| compound | system | functional | remark | result |
|---|---|---|---|---|
| wurtzite AlN with Ca on 16.7% of the cation sites and Ti on 16.7% of the cation sites | (0001) film at +1% biaxial strain, one quasi-random Al32Ca8Ti8N48 cell | r2SCAN+rVV10 | - | V/N$_{cation}$ 23.55 Å³; axial ratio c/a 1.538; average internal parameter u 0.3918; mean of the two in-plane normal stresses (positive in tension) 3.0 GPa |
| wurtzite AlN with Sc on 41.7% of the cation sites | (0001) film at +3% biaxial strain, one quasi-random Al28Sc20N48 cell, uniform polarization reversal through the layered hexagonal structure | r2SCAN+rVV10 | - | transition-state volume per cation 21.96 Å³; lattice parameter ratio c/a of the transition-state structure 1.283; calculated band gap (at the transition state) 1.6 eV |
| polar o-ZrO$_2$ with 6.25% of the cations replaced by Lu and 1.56% of the O sites left vacant as compensation | film orientation (111), 0% biaxial strain, Zr$_{30}$Lu$_2$O$_{63}$ simulation cell, one quasi-random structure | r2SCAN+rVV10 | - | V/N$_{cation}$ 34.15 Å³; d$_{polar}$, anion average, referenced to fluorite sites 0.271 Å; mean of the two in-plane normal stresses (positive in tension) 0.1 GPa |
| polar orthorhombic (Pca21) Hf0.5Zr0.5O2 | (111) film at +1% biaxial strain, one quasi-random Hf16Zr16O64 cell | r2SCAN+rVV10 | - | V/N$_{cation}$ 33.89 Å³; d$_{polar}$, anion average, referenced to fluorite sites 0.279 Å; mean of the two in-plane normal stresses (positive in tension) 3.7 GPa |
| Y-doped antipolar orthorhombic Pbca ZrO$_2$ with 6.25% Y on the cation sites and 1.56% charge-compensating O vacancies on the O sites | polar-phase (001) in-plane lattice, ε$_∥$ = +3%, this phase in its lowest-energy epitaxial orientation, single quasirandom Zr$_{30}$Y$_2$O$_{63}$ supercell | r2SCAN+rVV10 | - | V/N$_{cation}$ 35.03 Å³; mean of the two in-plane normal stresses (positive in tension) 9.8 GPa |
| wurtzite Al$_{0.67}$Sc$_{0.33}$N alloyed with Mg at 8.33% of the metal sites and O at 8.33% of the non-metal sites | zero stress, single Al$_{28}$Sc$_{16}$Mg$_4$N$_{44}$O$_4$ SQS, lowest-energy unconstrained switching path found, 48 f.u. reversed | r2SCAN+rVV10 | - | transition-state volume per cation 22.85 Å³; lattice parameter ratio c/a of the transition-state structure 1.389; calculated band gap (at the transition state) 2.5 eV |
| Al$_{0.75}$Sc$_{0.25}$N (wurtzite), Ge content 6.25% of cation sites, compensating cation vacancies 2.08% of cation sites | zero stress, single Al$_{32}$Sc$_{12}$Ge$_3$N$_{48}$ SQS, lowest-energy unconstrained switching path found, 48 f.u. reversed | r2SCAN+rVV10 | - | transition-state volume per cation 22.56 Å³; lattice parameter ratio c/a of the transition-state structure 1.507; calculated band gap (at the transition state) 3.0 eV |
| beryllium-doped cubic rocksalt Al$_{0.67}$Sc$_{0.33}$N (12.5% of cation sites) with a compensating nitrogen deficiency of 4.17% of the N sites | zero pressure, one Al$_{26}$Sc$_{16}$Be$_6$N$_{46}$ SQS | r2SCAN+rVV10 | - | V/N$_{cation}$ 18.88 Å³ |
| polar o-Hf$_{0.5}$Zr$_{0.5}$O$_2$ with 6.25% of the cations replaced by Ca and 3.12% of the O sites left vacant as compensation | zero external stress, single Hf$_{15}$Zr$_{15}$Ca$_2$O$_{62}$ SQS cell, concerted ferroelectric switching via tetragonal geometry | r2SCAN+rVV10 | the tetragonal structure is distorted | transition-state volume per cation 33.79 Å³; calculated band gap (at the transition state) 4.2 eV |
| Mg/V co-substituted AlN in the layered hexagonal phase, kept flat, with cation-site fractions of 4.17% and 2.08%, respectively | zero pressure, one Al$_{45}$Mg$_2$VN$_{48}$ SQS | r2SCAN+rVV10 | - | V/N$_{cation}$ 19.55 Å³; axial ratio c/a 1.256 |
| B-doped wurtzite AlN with B on 16.7% of cation sites | film orientation (0001), 0% biaxial strain, Al$_{40}$B$_8$N$_{48}$ simulation cell, one quasi-random structure | r2SCAN+rVV10 | - | V/N$_{cation}$ 19.10 Å³; axial ratio c/a 1.604; average internal parameter u 0.3813; mean of the two in-plane normal stresses (positive in tension) 0.0 GPa |
| polar orthorhombic HfO$_2$ (space group Pca2₁) | (101) film, equibiaxial strain -3%, lowest known unconstrained path from this search for polarization switching in 32 f.u. | r2SCAN+rVV10 | the saddle is unconfirmed | transition-state volume per cation 33.25 Å³; calculated band gap (at the transition state) 5.1 eV |
| Er-doped wurtzite AlN with Er on 41.7% of cation sites | zero pressure, one Al$_{28}$Er$_{20}$N$_{48}$ SQS | r2SCAN+rVV10 | - | V/N$_{cation}$ 25.90 Å³; axial ratio c/a 1.528; average internal parameter u 0.3952 |
| Pca2₁ HfO$_2$ with 6.25% Si on the cation sites | polar-phase (001) in-plane lattice, ε$_∥$ = -2%, this phase in its lowest-energy epitaxial orientation, single quasirandom Hf$_{30}$Si$_2$O$_{64}$ supercell | r2SCAN+rVV10 | - | V/N$_{cation}$ 32.08 Å³; d$_{polar}$, anion average, referenced to fluorite sites 0.254 Å; mean of the two in-plane normal stresses (positive in tension) -8.5 GPa |
| Gd-doped wurtzite GaN with Gd on 25% of cation sites | zero pressure, one Ga$_{36}$Gd$_{12}$N$_{48}$ SQS | r2SCAN+rVV10 | - | V/N$_{cation}$ 25.74 Å³; axial ratio c/a 1.585; average internal parameter u 0.3847 |
| Sr-doped wurtzite ZnO with Sr on 8.33% of cation sites | zero stress, single Zn$_{44}$Sr$_4$O$_{48}$ SQS, lowest-energy unconstrained switching path found, 48 f.u. reversed | r2SCAN+rVV10 | - | transition-state volume per cation 24.94 Å³; lattice parameter ratio c/a of the transition-state structure 1.587; calculated band gap (at the transition state) 1.4 eV |